Computed values

We ran r²SCAN ΔSCF on r²SCAN+rVV10 geometries on a Hf atom (in C8H25HfN4; bonded to 4 N, and to 2 O of the surface) of reacted Hf(NMe2)4 (turned into C8H25HfN4 (with H from the slab, on Hf and O)) on hydroxylated m-HfO2(001) at a bridging OH coverage of 7.6 nm⁻² (at a coverage of 0.95/nm²) (remark: not checked against measurements; other products may be lower; less sure for a transition metal in a compound) and found that its Hf 4f7/2 CLS (reference: Hf bonded to 4 N in gas-phase TDMAHf) is 0.90 eV, its initial-state part of the Hf 4f7/2 shift (relative to Hf bonded to 4 N in gaseous Hf(NMe2)4) is 1.82 eV and its final-state (screening) part of the Hf 4f7/2 shift (relative to Hf bonded to 4 N in gaseous Hf(NMe2)4) is -0.92 eV.
We ran HSE06 ΔSCF on r²SCAN+rVV10 geometries on a Hf atom (in C8H20HfN2; bonded to 2 N, and to 2 O of the surface) of the adsorbed product of the step O-H* + O-Hf(NEt2)3* → (O)2Hf(NEt2)2* + HNEt2 (earlier: Hf(NEt2)4 binds at O-H and loses NEt2 as HNEt2) on a-SiO2 (4.1 OH/nm²) (at a coverage of 0.69/nm²) (remark: not checked against measurements; one small patch, and a learned potential made the glass; the surface is metastable, as it has a lower form; the product may have lower forms; less sure for a transition metal in a compound) and found that its core-level Hf 4f7/2 binding-energy shift (relative to Hf bonded to 4 N in gaseous Hf(NEt2)4) is 0.97 eV.
We ran PBEsol ΔSCF on r²SCAN+rVV10 geometries on a Hf atom (in Cl2HHfO; bonded to O and 2 Cl, and to 3 O of the surface) of the adsorbed product of the step O-HfCl3* + H2O → O-HfCl2(OH)* + HCl (earlier: HfCl4 binds at O-H and loses Cl as HCl) on hydroxylated α-Al2O3(0001) (15.3 bridging OH/nm²) (at a coverage of 0.73/nm²) (remark: not checked against measurements; the product may have lower forms; less sure for a transition metal in a compound) and found that its XPS chemical shift of Hf 4f7/2 vs. Hf bonded to 4 Cl in HfCl4(g) is -3.38 eV.
We ran PBEsol ΔSCF on r²SCAN+rVV10 geometries on a Hf atom (in C6H16HfN2; bonded to 2 N, and to 3 N of the surface) of the adsorbed product of the step N-H* + N-Hf(NEtMe)3* → (N)2Hf(NEtMe)2* + HNEtMe (earlier: Hf(NEtMe)4 binds at N-H and loses NEtMe as HNEtMe) on β-Si3N4 (0001) facet functionalized with NH2 at 6.0/nm² and NH at 6.0/nm² (at a coverage of 0.67/nm²) (remark: not checked against measurements; the product may have lower forms; less sure for a transition metal in a compound) and found that its Hf 4f7/2 XPS chemical shift vs. Hf bonded to 4 N in TEMAHf vapor is -0.93 eV.
We ran r²SCAN ΔSCF on r²SCAN+rVV10 geometries on a Hf atom (bonded to 4 I, and to 4 Mo of the surface) of intact adsorbed HfI4 on clean Mo(110) (at a coverage of 0.89/nm²) (remark: not checked against measurements; partly dissociated, with a bond stretched by over 18%; less sure for a transition metal in a compound) and found that its ΔEB(Hf 4f7/2) relative to Hf bound to 4 I in HfI4(g), with the adsorbate-free work function φ added to the Fermi-referenced EB is -3.56 eV, its Hf 4f7/2 binding-energy shift excluding final-state relaxation, with the pre-adsorption surface work function added (reference: Hf bonded to 4 I in gas-phase HfI4) is -0.98 eV and its screening contribution ΔE_scr to the Hf 4f7/2 XPS shift from Hf with 4 I nearest neighbours in HfI4 vapour, after adding the surface's pre-adsorption work function is -2.58 eV.
When a Hf atom (in HfI3; bonded to 3 I, and to 2 O and 2 Ir of the surface) of reacted HfI4 (split into HfI3 (on Ir and O) and I (on Ir)) on Ir(111)-(2×2)-O (θ = 1/4, fcc sites) (at a coverage of 0.98/nm²) is calculated with RPBE ΔSCF on r²SCAN+rVV10 geometries (remark: not checked against measurements; other products may be lower; less sure for a transition metal in a compound), the ΔEB(Hf 4f7/2) relative to Hf bound to 4 I in HfI4(g), with the adsorbate-free work function φ added to the Fermi-referenced EB is -2.25 eV.
We ran HSE06 ΔSCF on r²SCAN+rVV10 geometries on a Hf atom (in Cl3Hf; bonded to 3 Cl, and to 3 O of the surface) of the adsorbed product of the step O-H* + HfCl4 → O-HfCl3* + HCl on hydroxylated monoclinic ZrO2(001), with 7.5 bridging OH per nm² (coverage 0.93 per nm²) (remark: not checked against measurements; the product may have lower forms; less sure for a transition metal in a compound) and found that its XPS chemical shift of Hf 4f7/2 vs. Hf bonded to 4 Cl in HfCl4(g) is -2.45 eV.